Task: estimate the GGA-PBEsol result for Mo₃Ta₅ (space group Cmmm).
Answer: bulk elastic modulus 232 GPa

Task: estimate the GGA-PBEsol result for PtPdTl (space group C2/m).
Answer: bulk elastic modulus 165 GPa

Q: What does GGA-PBEsol give for ScCu4Zn (space group F-43m)?
A: The bulk elastic modulus is 133 GPa.

Task: estimate the GGA-PBEsol result for HfPdZn2 (space group P4/mmm).
Answer: bulk elastic modulus 134 GPa

Q: What does GGA-PBEsol give for PdTa₂Sb₃ (space group P4̄m2)?
A: The bulk elastic modulus is 146 GPa.

Q: What does GGA-PBEsol give for CuPtSr (space group P6̄m2)?
A: The bulk elastic modulus is 74 GPa.

Q: What does rVV10 give for LaHI2 (space group P63/mmc)?
A: The bulk elastic modulus is 26 GPa.

Task: estimate the GGA-PBEsol result for Cs2Li3H5 (space group C2/m).
Answer: bulk elastic modulus 18 GPa

Task: estimate the CAM-B3LYP result for BaZn2MgSi2O8 (space group P-3).
Answer: bulk elastic modulus 125 GPa

Q: What does CHGNet 0.3.0 (machine-learned potential) give for GaVF₆ (space group R3̄)?
A: The bulk elastic modulus is 24 GPa.

Task: estimate the LDA result for WTi2Pt (space group P4/mmm).
Answer: bulk elastic modulus 231 GPa

Q: What does PET-OMat-S (machine-learned potential) give for RuMn₃ (space group Pm3̄m)?
A: The bulk elastic modulus is 134 GPa.

Q: What does HSE give for Pd4InGa3Sn4 (space group P-43m)?
A: The bulk elastic modulus is 93 GPa.

Task: estimate the GGA-PBEsol result for V3PtN (space group Pm-3m).
Answer: bulk elastic modulus 273 GPa

Task: estimate the rVV10 result for C₅P₄ (space group R3c).
Answer: bulk elastic modulus 9 GPa

Q: What does PET-MAD-S 1.6 (machine-learned potential) give for PdMoTi₂ (space group P4/mmm)?
A: The bulk elastic modulus is 157 GPa.